DFT results

Task: estimate the HSEsol result for AlGa2InSbAs3 in Cm.
Answer: calculated E_gap 0.80 eV

Task: estimate the LDA result for the (0001) surface plane of β-silicon nitride (5.9 Å thick).
Answer: calculated E_gap 2.45 eV
Experimentally, bulk Si3N4 (amorphous) has a band gap of 5.0 eV (298 K).